{"formula": "ordered Hf0.5Zr0.5O2", "sg": "Pc", "case": "(Al_Hf + C_O) complex, polar orthorhombic phase, Hf and Zr in alternate (001) planes, charge 0, spin 1/2, on the O site with 2 Hf and 1 Zr at a mean 2.11 Å, about C1 symmetry, nucleus: Zr with 7 O at 2.09 to 2.26 Å, 3.15 Å from the atom with the most spin", "xc": "PBEsol on HSE06 geometries", "remark": "the isotropic part is numerically unsure by about 3 MHz; the isotropic part lacks core polarization", "isotropic ⁹¹Zr hyperfine coupling a [MHz]": -15.3}
{"formula": "monoclinic ZrO2", "sg": "P21/c", "case": "Mn_Zr defect, charge 0, spin 3/2, about C1 symmetry, nucleus: Zr with 7 O at 2.06 to 2.28 Å, 3.3 Å from the atom with the most spin", "xc": "hybrid DFT (HSE06)", "remark": "hardly checked against measurements for such a metal; the isotropic part is numerically unsure by about 3 MHz; the isotropic part lacks core polarization", "isotropic ⁹¹Zr hyperfine coupling a [MHz]": -3.36}